Computed values

Compound & Symmetry & Case & Method & Remark & Result \\
\hline
H_i in amorphous Ga$_2$O$_3$ & - & charge +1, H bonded to an O whose Ga neighbours lie at 1.86 and 1.96 Å, next O at 1.69 Å from the H & DFT-r2SCAN & a learned potential made the glass; this method's wavenumbers just missed their lab check & harmonic O-H stretch wavenumber 3116 cm-1; O-H bond length 0.994 Å; Bader charge of H 0.63 e \\
Rh & #225 & self-supporting film (orientation (111), thickness 1.76 nm), thickness: 8 atomic layers, top-side adsorbate: ordered O at 8 atoms/nm², temperature: 300 K, transport direction: [10$\bar{1}$], partitioning: atomic-sphere projection & DFT-r2SCAN & magnetic here, unlike the bulk, perhaps spuriously; functionals differ widely on its moments & share of the ballistic conductance (layer 6 from the top) 11.4 %; share of the ballistic conductance (layer 7 from the top) 13.3 %; share of the ballistic conductance (layer 8 from the top) 13.8 % \\
hcp Ru twin boundary with twin plane (32$\bar{5}$4) & - & - & DFT-r2SCAN & this method missed its lab check & grain boundary energy 2.175 J/m²; excess volume per area 0.31 Å \\
wurtzite AlN containing 4.17 at.% boron relative to total cations & - & film orientation (0001), -1% biaxial strain, Al$_{46}$B$_2$N$_{48}$ simulation cell, one quasi-random structure & DFT (LDA) & not checked against measurements & longitudinal sound speed along c at open circuit 11.30 km/s \\
hydroxylated α-Al$_2$O$_3$(0001) surface with 15.3 bridging OH groups per nm² & - & band of the antisymmetric Si-Cl stretch of Cl bonded to Si (mixed with the skeletal bend at Si bonded to three Cl and O; 2 modes per cell) at the reacting site after the step O-H* + SiCl4 → O-SiCl3* + HCl, slab model with a cell area of 1.4 nm² & r2SCAN+rVV10 & the product may have lower forms; less sure, as it couples to atoms that were held & share of the named motion in the band 54 % \\
Al$_5$W & #182 & native tungsten interstitial & RPBE + transition-state theory with r2SCAN vibrations & the same calculation in r2SCAN missed its lab check on diffusion in compounds; its lowest form is W on Al's site plus Al interstitial; a lower path may exist; may depend on the cell's size & log10 of the defect's own diffusion coefficient in cm²/s at 300 °C (along c) -11.0 \\
the gas-phase reaction Ga(C5Me5) → Ga + C5Me5 & - & - & PBE0-D3(BJ) & not checked against measurements & bond dissociation enthalpy at 298 K 316.7 kJ/mol; reaction entropy at 298 K and 1 bar 160 J/(mol K) \\
the reaction C2H2* → CHC* + H* on Al-terminated θ-CuAl2(001) precovered with 13.7 O per nm² & - & 1.46 nm² cell & RPBE//rev-vdW-DF2 & the surface itself rearranges; the layer rearranges into a lower form than its reference; an adsorbed state may be short-lived; the layer has a lower arrangement that the search missed; counts from the reactant's rearranged layer; may include a further rebuilding of the surface & activation barrier from the adsorbed reactant 2.25 eV \\